{"formula": "amorphous Ga2O3", "case": "Ga atom (bonded to 6 O; 3.83 Å from the defect) at an O vacancy (charge 0; the missing O was bonded to 3 Ga; nearest metals Ga at 1.4 Å, Ga at 1.5 Å, Ga at 2.8 Å, Ga at 3.2 Å and Ga at 3.3 Å)", "xc": "LAK on r²SCAN geometries", "remark": "such values missed their lab check; a learned potential made the glass", "⁷¹Ga QCC (C_Q) [MHz]": -21.9}
{"formula": "a-InGaO (In:Ga = 1:2)", "case": "Ga atom (bonded to 4 O; 2.60 Å from the defect) at interstitial H (charge -1; as a hydroxyl; nearest metals Ga at 2.4 Å, Ga at 2.5 Å, Ga at 2.6 Å, Ga at 2.6 Å and In at 2.8 Å)", "xc": "DFT (r2SCAN)", "remark": "such values missed their lab check; a learned potential made the glass; metals trap two of the electrons, and in HSE06 such forms are almost never as stable as charge +1; includes a lasting rearrangement of the glass", "⁷¹Ga QCC (C_Q) [MHz]": -23.0, "quadrupolar asymmetry parameter ηQ": 0.82}
{"formula": "a-GaZnO (Ga:Zn = 2:1)", "case": "Ga atom (bonded to 4 O; 3.07 Å from the defect) at an O vacancy (charge +2; the missing O was bonded to 2 Ga and 1 Zn; nearest metals Zn at 1.7 Å, Ga at 2.2 Å, Ga at 2.6 Å, Ga at 3.1 Å and Zn at 3.1 Å)", "xc": "LAK on r²SCAN geometries", "remark": "such values missed their lab check; a learned potential made the glass; includes a lasting rearrangement of the glass", "⁷¹Ga QCC (C_Q) [MHz]": -11.8}
{"formula": "a-InGaZnO (In:Ga:Zn = 1:2:1)", "case": "Ga atom (bonded to 4 O; 3.93 Å from the defect) at interstitial H (charge -1; as a hydroxyl; nearest metals Zn at 2.5 Å, Ga at 2.5 Å, Ga at 2.6 Å, Zn at 2.9 Å and Ga at 3.1 Å)", "xc": "DFT (r2SCAN)", "remark": "such values missed their lab check; a learned potential made the glass; it may ionize in a larger cell; metals trap two of the electrons, and in HSE06 such forms are almost never as stable as charge +1; includes a lasting rearrangement of the glass", "⁷¹Ga QCC (C_Q) [MHz]": 18.5, "quadrupolar asymmetry parameter ηQ": 0.85}
{"formula": "amorphous Ga-Zn oxide (Ga:Zn = 1:1)", "case": "Ga atom (bonded to 5 O; 3.38 Å from the defect) at an O vacancy holding two H (charge 0; as two H on metals; the missing O was bonded to 2 Ga and 1 Zn; nearest metals Ga at 1.7 Å, Ga at 2.0 Å, Zn at 2.4 Å, Zn at 3.0 Å and Zn at 3.3 Å)", "xc": "DFT (r2SCAN)", "remark": "such values missed their lab check; a learned potential made the glass", "⁷¹Ga QCC (C_Q) [MHz]": -19.0, "quadrupolar asymmetry parameter ηQ": 0.78}
{"formula": "a-GaZnO (Ga:Zn = 5:1)", "case": "Ga atom (bonded to 5 O; 3.27 Å from the defect) (the lower in coupling of 2 such) at an O vacancy (charge 0; the missing O was bonded to 3 Ga; nearest metals Ga at 1.5 Å, Ga at 1.5 Å, Ga at 2.4 Å, Ga at 2.9 Å and Ga at 3.3 Å)", "xc": "DFT (r2SCAN)", "remark": "such values missed their lab check; a learned potential made the glass", "⁷¹Ga QCC (C_Q) [MHz]": 13.6, "quadrupolar asymmetry parameter ηQ": 0.20}
{"formula": "a-InGaZnO (In:Ga:Zn = 1:4:1)", "case": "Ga atom (bonded to 4 O and 1 H; to 4 O without the defect; 1.68 Å from the defect) at an O vacancy holding one H (charge +1; as H on metal; the missing O was bonded to 2 Ga and 1 Zn; nearest metals Zn at 1.6 Å, Ga at 1.7 Å, Ga at 3.1 Å, Ga at 3.1 Å and Ga at 3.3 Å)", "xc": "HSE06 on r²SCAN geometries", "remark": "such values missed their lab check; a learned potential made the glass", "⁷¹Ga QCC (C_Q) [MHz]": 11.8}
{"formula": "a-InGaO (In:Ga = 1:5)", "case": "Ga atom (bonded to 4 O at 1.83 to 1.88 Å) (the lower in coupling of 2 such), melt-quench model no. 5, without defects", "xc": "r²SCAN with semicore states", "remark": "such values missed their lab check; a learned potential made the glass", "⁷¹Ga QCC (C_Q) [MHz]": -17.3}
{"formula": "a-InGaZnO (In:Ga:Zn = 2:3:1)", "case": "Ga atom (bonded to 5 O at 1.86 to 2.12 Å), melt-quench model no. 8, without defects", "xc": "LAK on r²SCAN geometries", "remark": "such values missed their lab check; a learned potential made the glass", "⁷¹Ga QCC (C_Q) [MHz]": 22.4}
{"formula": "am-InGaZnO₄", "case": "Ga atom (bonded to 5 O; 3.92 Å from the defect) at an O vacancy with one H 2.1 Å away (charge -1; as H on metal; the missing O was bonded to 1 Ga and 2 Zn; the metals nearest to the vacant site are Zn at 1.4 Å, Ga at 1.6 Å, Zn at 2.8 Å, Zn at 3.4 Å and Zn at 3.6 Å)", "xc": "HSE06 on r²SCAN geometries", "remark": "such values missed their lab check; a learned potential made the glass; metals trap two of the electrons, and in HSE06 such forms are almost never as stable as charge +1", "⁷¹Ga QCC (C_Q) [MHz]": 21.5}
{"formula": "amorphous In-Ga-Zn oxide (In:Ga:Zn = 1:3:2)", "case": "Ga atom (bonded to 4 O; 3.78 Å from the defect) at interstitial H (charge -1; as H on metal; nearest metals In at 1.9 Å, Ga at 1.9 Å, Zn at 2.0 Å, Ga at 3.1 Å and Ga at 3.3 Å)", "xc": "HSE06 on r²SCAN geometries", "remark": "such values missed their lab check; a learned potential made the glass; usually not the lowest form at this charge", "⁷¹Ga QCC (C_Q) [MHz]": -23.6}